First-principles data

r2SCAN+D3(BJ) gives orthorhombic SbAs3 (space group Fdd2) (remark: doubtful: the cell and its end members may not have kept one structure) a ΔH_mix from the Imma end members Sb and As of 7.416 meV atom⁻¹.